CsSb [P212121, #19]; r²SCAN+rVV10; C44: 5.1 GPa; C55: 8.6 GPa; C66: 2.5 GPa
Ba3ZnIn [Cmcm, #63]; r²SCAN+rVV10; C11: 41.4 GPa; C12: 9.8 GPa; C13: 5.0 GPa; C22: 23.0 GPa; C23: 9.7 GPa; C33: 41.3 GPa